{"compound": "4H-silicon carbide", "space_group": "P63mc", "system": "(Cl_C + C_Si) complex, 4H polytype, charge 0, spin 1/2, on the hexagonal site of C and the quasi-cubic site of Si, about Cs symmetry, nucleus: Cl with 3 Si at 2.18 to 2.51 Å, part of the defect, 2.51 Å from the atom with the most spin", "method": "DD-PBE0 on HSE06 geometries", "remark": "the isotropic part lacks core polarization", "Fermi contact term for ³⁵Cl [MHz]": 33.7, "anisotropic ³⁵Cl hyperfine parameter b (A∥ = a + 2b) [MHz]": 2.65}